Computed values

a-Na2Si2O5, one H2 molecule, at one cell's bottleneck, in a ring of 2 Na, 3 Si and 5 O atoms, centred 2 Å from the nearest atom of the undisturbed glass, closest contact H to O 2.15 Å
functional: r2SCAN on r2SCAN+rVV10 geometries
remark: not checked against measurements; a learned potential made the glass; a lower path may be missing
barrier to permeation (highest point of the easiest path through the glass, relative to the free gas): 0.87 eV
barrier to diffusion (highest point of the easiest path through the glass, relative to the lowest site): 0.95 eV

amorphous GeS2, one HCl molecule, at one cell's bottleneck, in a ring of 12 Ge and 12 S atoms, centred 2.68 Å from the nearest atom of the undisturbed glass, closest contact H to S 2.26 Å
functional: r2SCAN+rVV10
remark: not checked against measurements; a learned potential made the glass; for the intact gas, which may also react with the glass; the top is approximate, as no saddle converged
barrier to permeation (highest point of the easiest path through the glass, relative to the free gas): 0.08 eV
barrier to diffusion (highest point of the easiest path through the glass, relative to the lowest site): 0.51 eV
zero-point correction to the barrier to permeation: 0.04 eV

a-TiSi2O6, one Cl2 molecule
functional: rev-vdW-DF2 on r2SCAN+rVV10 geometries
remark: not checked against measurements; a learned potential made the glass; for the intact gas, which may also react with the glass; in some cells counted from a lower form of the glass, or a lower path may be missing
barrier to permeation (highest point of the easiest path through the glass, relative to the free gas, median over 5 cells): 1.91 eV
barrier to diffusion (highest point of the easiest path through the glass, relative to the lowest site, median over 5 cells): 2.37 eV